Calculated properties

GGA-PBEsol predicts that SiGe5N8 [Pm, no. 6] ((001) plane strained biaxially by +2.4%) has a volume of 13 Å³ per atom.

GGA-PBE gives K2FeCoSe4 [C2, no. 5] ((001) plane strained biaxially by -2.4%) a volume of 26 Å³ per atom.